Calculated properties

crystal	symmetry	method	remark	formation energy [eV per atom]
BaInAlF6	P312	MS2	doubtful: it includes the strain energy of another functional's geometry	-3.16
Ba2Cu2STeF2	P4mm	r²SCAN	-	-2.21
InGa6N5As2	R3m	vdW-DF-C09	doubtful: it includes the strain energy of another functional's geometry	-0.40
Zr4TiAl3	Fmmm	optPBE-vdW	doubtful	-0.33
Au₃AgIn₃Sn₂	C222₁, no. 20	GGA-PBEsol	-	-0.18
CeAsSb	P4/nmm, no. 129	PET-OMat-S (machine-learned potential)	-	-0.94
HfIrAg	Cmcm, no. 63	r²SCAN	-	-0.51
Ag₃LaZr₂	P4/mmm, no. 123	DFT-LDA	doubtful: it includes the strain energy of another functional's geometry	-0.08